Calculated properties

| Formula | Space group | Method | Result |
|---|---|---|---|
| yttrium ruthenium palladium carbide (Y2RuPdC) | P4/mmm | DFT (r2SCAN) | shortest Ru–C distance 1.91 Å; shortest Y–C distance 2.47 Å; shortest Y–Pd distance 3.13 Å |
| Mg2Ni2RhO6 | C2/m | r2SCAN+U | second-order elastic constant C44 99.1 GPa; second-order elastic constant C55 86.4 GPa; second-order elastic constant C66 87.5 GPa; second-order elastic constant C15 -1.9 GPa; second-order elastic constant C25 9.5 GPa; second-order elastic constant C35 4.6 GPa |
| Ti-V-Fe compound TiV3Fe4 | P4/mmm | DFT (r2SCAN) | plasma frequency 4.48 eV; root-mean-square Fermi velocity 3.58 ×10⁵ m/s; product of electrical resistivity ρ and carrier mean free path λ 9.50 ×10⁻¹⁶ Ω m²; minimum plasma frequency 4.03 eV; maximum Drude plasma frequency 4.69 eV; best-axis ρλ 8.80 ×10⁻¹⁶ Ω m² |
| BaV2O6 (barium metavanadate) | C2/m | DFT (r2SCAN) | average atomic basin volume of barium from Bader analysis 25.1 Å3; average atomic basin volume of vanadium from Bader analysis 7.2 Å3; average atomic basin volume of oxygen from Bader analysis 18.0 Å3 |
| YbB2C | P4_2/mbc | DFT (r2SCAN) | modulus of rigidity 138 GPa; Young's modulus of elasticity 324 GPa; Poisson ratio (ν) 0.17; calculated density 8.20 g/cm³; bulk modulus B 156 GPa; universal elastic anisotropy index 0.42 |
| C10H8F2O2 | P-1 | r2SCAN+rVV10 | modulus of rigidity 7.0 GPa; Young's modulus of elasticity 18.3 GPa; Poisson ratio (ν) 0.30; calculated density 1.72 g/cm³; bulk modulus B 14.6 GPa; universal elastic anisotropy index 2.2 |
| lithium barium plutonium oxide (Li2BaPu2O7) | I4/mmm | r2SCAN shifted to the HSE06 gap | long-wavelength refractive index 2.14; electronic contribution to the dielectric constant 4.59; optical constant n at 589 nm 2.24; double refraction at long wavelengths 0.028; birefringence (λ = 589 nm) 0.009; absorption threshold for vertical transitions at α = 1 μm⁻¹ 2.77 eV |
| PmOI | P4/nmm | r2SCAN+rVV10 | average atomic basin volume of promethium from Bader analysis 17.4 Å3; average atomic basin volume of oxygen from Bader analysis 13.0 Å3; average atomic basin volume of iodine from Bader analysis 44.5 Å3 |
| potassium palladium arsenide (K6PdAs2) | R-3m | r2SCAN+rVV10 shifted to the HSE06 gap | theoretical onset energy in excess of the band gap E_g 0.47 eV; absorption threshold for vertical transitions at α = 10 μm⁻¹ 1.62 eV; η_max of an ideal 0.5 μm thick solar cell (direct transitions only) 9.5 % |
| manganese nickel arsenide (MnNiAs) | Pnma | DFT (r2SCAN) | modulus of rigidity 39.9 GPa; Young's modulus of elasticity 108 GPa; Poisson ratio (ν) 0.36; calculated density 7.53 g/cm³; bulk modulus B 124 GPa; universal elastic anisotropy index 0.56 |
| Y-Co-Al compound Y4CoAl | C2/c | DFT (r2SCAN) | average volume per atom 26 Å³/atom |
| V-Ir-Pd compound V2IrPd | Pmmn | DFT (r2SCAN) | shortest V–Ir distance 2.63 Å; shortest V–Pd distance 2.67 Å |